DFT results

ordered Mg0.5Zn0.5O in R-3m, no. 166, (0001)-plane biaxial strain: +3% by DFT (PBEsol) → bulk modulus 144 GPa